First-principles data

According to r2SCAN-D4/SMD//B3LYP-D4, the aqueous cleavage of the In-N bond of In(OH)2(H2O)-NHIn(OH)2(H2O) (a cluster model of InN) by H2O2 (keeping its O-O bond) (3 additional explicit waters, etchant concentration 1 mol/L, via initial coordination of the entering group to the metal) (remark: this method missed its lab check; the change with temperature is unreliable; the metal has fewer neighbors than in many solids, so may react far more easily than its film; the metal may hold too few waters; ωB97M-V's barriers on metals are below measured ones; forms with a further bridge, which can be much lower, were left out) has a log10 of the Eyring rate per bond in s⁻¹ (80 °C, 1 mol/L of etchant) of 3.3.